We ran r2SCAN on HSE06 geometries on the C_O-C_O complex in ferroelectric orthorhombic hafnium dioxide (charge +1, spin 1/2, on the O site with 4 Hf at a mean 2.18 Å and the O site with 4 Hf at a mean 2.18 Å, about C1 symmetry, nucleus: O with 4 Hf at 2.12 to 2.26 Å, 2.82 Å from the atom with the most spin) (remark: the electron may be partly the host's own) and found that its ¹⁷O NQCC is -1.59 MHz and its atomic spin population (Voronoi partitioning) is 0.018 electrons.
When the La_Al-Oᵢ complex in α-aluminium oxide (R3̄c) (charge +2, spin 1, about C1 symmetry, nucleus: O with 1 O at 1.32 Å, 1 Al at 1.79 Å and 1 La at 2.52 Å, part of the defect, 3.96 Å from the atom with the most spin) is calculated with r2SCAN on HSE06 geometries, the ¹⁷O NQCC is 13.9 MHz and the atomic spin population (Voronoi partitioning) is 0.454 electrons.
We ran r2SCAN on HSE06 geometries on Co on Zr's site in monoclinic ZrO2 (P21/c) (charge -1, spin 2, about C1 symmetry, nucleus: O with 3 Zr at 2.12 to 2.25 Å and 1 Co at 2.30 Å, 2.3 Å from the atom with the most spin) and found that its ¹⁷O NQCC is -1.06 MHz and its atomic spin population (Voronoi partitioning) is 0.058 electrons.